DFT results

GaB2N2P (I-4m2), -1.5% equibiaxial strain in (110) / PBEsol on HSE06 bands with spin–orbit coupling / isotropically averaged electron mobility μe at 300 K: 289.1 cm²/(V s) / mean μe in the strained plane at 300 K: 228.4 cm²/(V s) / out-of-plane component of the electron mobility μn under in-plane strain (300 K): 410.7 cm²/(V s) / directionally averaged hole mobility at 300 K: 288.1 cm²/(V s) / average μh in the strain plane at 300 K: 246.8 cm²/(V s) / hole mobility μ⊥ at 300 K (perpendicular to the strain plane): 370.7 cm²/(V s)
Mg4IrAuIn2 (P-6m2) / optB88-vdW / electronic density of states near the Fermi level (within about 0.2 eV): 0.368 states/eV per atom
AlSBr (P3m1) / r2SCAN+D3(BJ) / min. optical phonon freq. at Γ (imag. as negative): 83.51 cm-1 / mean phonon thermal conductivity κph at a temperature of 300 K: 3.292 W/(m·K) / κL (⊥ c, 300 K): 4.392 W/(m·K) / c-axis lattice thermal conductivity at 300 K: 1.092 W/(m·K) / orientation-averaged phonon thermal conductivity at 300 K for isotopically pure material: 3.304 W/(m·K)
ordered PtS0.6SeTe0.4 (P3m1) / LDA (remark: doubtful: it includes the strain energy of another functional's geometry) / ΔHf: -0.40 eV/atom